First-principles data

DFT-r2SCAN run on CaTi2O4 [Cmcm, No. 63] finished: computed band gap = 0.00 eV
DFT-r2SCAN run on Sr3AsN [Pnma, No. 62], (100) surface plane finished: surface energy = 0.66 J/m²
DFT-r2SCAN run on USc6C6 [R-3, No. 148] finished: formation energy = -0.58 eV per atom
DFT-r2SCAN run on Hf3SiB4 [P-6m2, No. 187] finished: bulk modulus = 209 GPa
DFT-r2SCAN run on Sc2HfO5 [C2/c], (10-1) surface (remark: may be polar) finished: surface energy = 2.03 J/m²
DFT-r2SCAN run on Ca7H12Cl2 [P-6, No. 174] finished: shear modulus = 37 GPa, Young's modulus = 89 GPa
DFT-HSE06 run on Na6Li6MgO7 [R-3, No. 148] finished: computed least direct gap = 4.05 eV
RPBE run on Tc3Co [P63/mmc, No. 194], (10-10) surface plane finished: adsorption energy of whole N2 in RPBE = -0.61 eV